DFT results

According to DFT-r2SCAN, Ag$_{2}$ZrTeO$_{6}$ in R$\bar{3}$, rhombohedral has an energy separation between the two highest valence bands of 0.06 eV. According to r²SCAN+rVV10, CsAgHgS2 in Cmme has an energy separation between the two highest valence bands of 0.29 eV. At the r²SCAN+rVV10 level, C28H28O2P2 in P-1 shows an energy separation between the two highest valence bands of 0.00 eV. At the DFT-r2SCAN level, NaCd$_{2}$GaS$_{4}$ in I$\bar{4}$2m, tetragonal shows an energy separation between the two highest valence bands of 0.16 eV. At the DFT-r2SCAN level, Rb$_{2}$AgSc$_{3}$F$_{12}$ in R$\bar{3}$m, rhombohedral shows an energy separation between the two highest valence bands of 0.00 eV. At the DFT-r2SCAN level, Na$_{2}$LiCuTe$_{2}$ in Ibam, orthorhombic shows an energy separation between the two highest valence bands of 0.06 eV. At the DFT-r2SCAN level, KH$_{3}$F$_{4}$ in R$\bar{3}$c, rhombohedral shows an energy separation between the two highest valence bands of 0.00 eV. According to DFT-r2SCAN, RbInZrF$_{6}$ in P$\bar{3}$1c, trigonal has an energy separation between the two highest valence bands of 0.89 eV.